Simulation summary

At the DFT (LDA) level, a (111) rs-SrO/rs-BaO SL (alternating layers 3 and 1 cation planes thick, mechanically free) (remark: not checked against measurements) shows an energy relative to 0.75 rock-salt SrO + 0.25 rock-salt BaO of 31.1 meV per formula unit.